Simulation summary

Calculations on the reaction SiCl2N(C(CH3)(NCH3))(CH3)* → Me-amd* + SiCl2* on Ni/Si-terminated NiSi(010) (axes b < a < c) (Me-amd: N,N'-dimethylacetamidinate) with optB88-vdW//rev-vdW-DF2 (remark: not checked against measurements) yield a ΔE_rxn (species adsorbed separately) of -0.56 eV.
With optB88-vdW//r²SCAN+rVV10, we obtain for the reaction MoCl5 → MoCl4* + Cl* at a full inhibitor layer of ethanol (bound by EtOH → C2H5O* + ½ H2; 6.7 per nm²), less one molecule per cell, on bare TiN(100) surface (1.78 nm² cell) (remark: not checked against measurements; a product has no bond to the surface, and might desorb; its electronic state is in doubt) an energy change of reaction from isolated reactants to adsorbed products of -2.02 eV.
Calculations on the step ZnI(ad) + H(ad) → HI(ad) + Zn(ad) on the Cu (111) facet with optB88-vdW//rev-vdW-DF2 (remark: this method puts whole depositions too far uphill) yield a ΔE_rxn (species adsorbed separately) of 1.40 eV.
With optB88-vdW//rev-vdW-DF2, we obtain for the reaction CuI* + Al* → AlI* + Cu* on Al-terminated θ-CuAl2(001) (remark: this method puts whole depositions too far uphill; the surface itself rearranges) a ΔE_rxn (species adsorbed separately) of 0.41 eV.
Calculations on the reaction BHOC(CF3)(CHC(CF3)(O))* → BOC(CF3)(CHC(CF3)(O))* + H* on Ru(0001) with RPBE//rev-vdW-DF2 (remark: not checked against measurements) yield a ΔE_rxn (species adsorbed separately) of 0.04 eV.
With r²SCAN+rVV10, we obtain for the reaction SiH2(g) → SiH2* (addition to dangling bonds; the Si atom bridges the two sites) at two bonded surface atoms (bare Ge and bare Ge) on otherwise hydrogen-covered silicon (110) surface (1.25 nm² cell) (remark: not checked against measurements; a structure isn't fully relaxed) an overall reaction energy, from the separated reactants to the product of -3.02 eV.
With r²SCAN+rVV10//rev-vdW-DF2, we obtain for the dissociation of adsorbed CF4 into adsorbed CF3 and F on Ir(211) (remark: not checked against measurements) a ΔE_rxn (species adsorbed separately) of -1.15 eV.
With RPBE//rev-vdW-DF2, we obtain for the dissociation of adsorbed CH2OH into adsorbed CH2 and OH on the Al-terminated Al3Ti(110) surface (remark: not checked against measurements) a ΔE_rxn (species adsorbed separately) of -1.25 eV.
With rev-vdW-DF2, we obtain for the dissociation of adsorbed CH3CCHC(CH2)O into adsorbed CH3CCHC(CH)O and H on Mo(321) (remark: not checked against measurements) a ΔE_rxn (species adsorbed separately) of -0.41 eV.
With RPBE//rev-vdW-DF2, we obtain for AlH(CH3)Cl* -> AlH(CH3)* + Cl* on γ-TiAl(110) with Al termination (remark: this method puts whole depositions too far uphill) a ΔE_rxn (species adsorbed separately) of 0.16 eV.
Calculations on the reaction O-H* + MoO2Cl2 → O-MoO2Cl* + HCl at a full inhibitor layer of bis(dimethylamino)dimethylsilane (bound by SiMe2(NMe2)2 + 2 H* → SiC4H13N* + C2H7N; 2.0 per nm²), less one molecule per cell, on W native oxide, modeled as a-WO3 with 4.1 OH/nm² (1.46 nm² cell) with rev-vdW-DF2//r²SCAN+rVV10 (remark: not checked against measurements; one patch of a glass that a learned potential made) yield an energy change of reaction from isolated reactants to adsorbed products of -0.95 eV and a reaction energy between isolated reactants and isolated products of -0.40 eV.
Calculations on the dissociation of Mo(NH)Br4* into MoBr4* and NH* on Mo/N-terminated β-Mo2N(001) with rev-vdW-DF2 (remark: this method puts whole depositions too far uphill) yield a ΔE_rxn (species adsorbed separately) of -0.62 eV.
Calculations on the reaction CH2C* → CH2* + C* on Al/Ir-terminated IrAl(110) with r²SCAN+rVV10//rev-vdW-DF2 (remark: not checked against measurements) yield a ΔE_rxn (species adsorbed separately) of 1.03 eV.
With r²SCAN+rVV10//rev-vdW-DF2, we obtain for the reaction Zn(C2H5)(acac)* → Zn(C2H5)* + acac* on Ni(111) (acac: acetylacetonate) (remark: this method puts whole depositions too far uphill) a ΔE_rxn (species adsorbed separately) of -0.14 eV.
Calculations on the reaction PH2(tBu) → C4H10P* + H* (by P-H scission, with the H going to the surface's N or O, opening one of the surface's Si-N bonds; PH2(tBu) = (tert-butyl)phosphine) on a-Si2N2O with mixed termination (1.7 NH2 + 3.4 OH + 3.4 NH per nm²) (1.18 nm² cell) with ωB97M-V//r²SCAN+rVV10 (remark: not checked against measurements; its edge-sharing tetrahedra may be unusually reactive; one patch of a glass that a learned potential made; the slab has a lower form) yield a ΔE, separated reactants → adsorbed products, annealed surface of -0.47 eV.
Calculations on the reaction Ge-O + HF → Ge-F + H-O of one molecule with one Ge-O bond in amorphous-phase GeO2 (at one 1.73 Å bond picked for a low transition state, with the attacked Ge bonded to 4 O, and the leaving O to 2 Ge at an angle of 130° to the bond) with r²SCAN+rVV10 (remark: this method missed its lab check on reaction energies; a learned potential made the glass; other bonds change too; the attacked bond doesn't fully break) yield a ΔE_rxn (vs. free molecule + empty glass, negative = favourable) of -0.45 eV.
Calculations on the reaction Ta(N(CH3)2)2(NH)* + H* → Ta(N(CH3)2)(NH)* + HN(CH3)2* on N-terminated ε-TaN(10-11) with r²SCAN+rVV10//rev-vdW-DF2 (remark: this method puts whole depositions too far uphill) yield a ΔE_rxn (species adsorbed separately) of 1.32 eV.
Calculations on hydrogen abstraction from H2O* by acac*, yielding OH* and Hacac*, on Co(0001) (Hacac: acetylacetone (enol), acac: acetylacetonate) with r²SCAN+rVV10//rev-vdW-DF2 (remark: not checked against measurements) yield a ΔE_rxn (species adsorbed separately) of 0.01 eV.
With optB88-vdW//r²SCAN+rVV10, we obtain for the reaction O-H* + MoCl5 → O-MoCl4* + HCl at a full inhibitor layer of 3-hexyne (bound by hexyne + H* → C6H11*; 2.7 per nm²), less one molecule per cell, on amorphous TiO2 with 4.1 OH per nm² (1.46 nm² cell) (remark: not checked against measurements; one patch of a glass that a learned potential made) an energy change of reaction from isolated reactants to adsorbed products of -0.91 eV.
With optB88-vdW//r²SCAN+rVV10, we obtain for the reaction O-H* + MoOF4 → O-MoF4(OH)* on wurtzite-structure (B4) CoO(0001) with 5.7 bridging OH per nm², standing in for the native oxide of cobalt (1.40 nm² cell) (remark: not checked against measurements; its electronic state is in doubt; other bonds change too; this method nearly closes the oxide's gap) a ΔE, separated reactants → adsorbed products, annealed surface of -1.80 eV.
Calculations on the reaction Si-CH3 + NH3 → Si-NH2 + CH4 of one molecule with one Si-CH3 bond in organosilicate glass (SiCOH) with one methyl group to three Si (modelled as Si30C10O55H30) (at one 1.84 Å bond picked for a low transition state, with the attacked Si bonded to 3 O and 1 C, and the leaving C to 3 H and 1 Si at angles of 107°, 113° and 114° to the bond) with r²SCAN+rVV10 (remark: this method missed its lab check on reaction energies; the glass is a bond-switching model) yield an E(reacted glass) + E(gas-phase by-product) − E(pristine glass) − E(gas-phase reactant) of -0.75 eV.
Calculations on the reaction [C2F3O2]* + Mo(CO)6 → [C2F3O2]Mo(CO)5* + CO at a full inhibitor layer of CF3COOH (bound by CF3COOH + OH* → C2O2F3* + H2O; 3.4 per nm²), less one molecule per cell, on amorphous SiO2 with 4.1 OH per 100 Å² of surface (1.45 nm² cell) with rev-vdW-DF2//r²SCAN+rVV10 (remark: not checked against measurements; one patch of a glass that a learned potential made; the slab has a lower form) yield an energy change of reaction from isolated reactants to adsorbed products of 0.71 eV.
With optB88-vdW//rev-vdW-DF2, we obtain for CN* → C* + N* on W(110) (remark: not checked against measurements) a ΔE_rxn (species adsorbed separately) of -0.63 eV.
With rev-vdW-DF2//r²SCAN+rVV10, we obtain for the etch step *Al + *OH + HCl(g) + H2O(g) → *Al-Cl + H2O(g) + H2O(g) (HCl turning OH into H2O, with H2O as the proton's relay) on amorphous Al2O3 slab with an areal density of 7.2 OH per nm² (1.11 nm² cell) (remark: not checked against measurements; one patch of a glass that a learned potential made; other bonds change too; the surface is metastable, as it has a lower form) a ΔE (separated reactants → separated products) of -0.41 eV, a reaction energy before product desorption, relative to the separated reactants of -1.50 eV and an energy change on desorption of both gaseous products of 1.08 eV.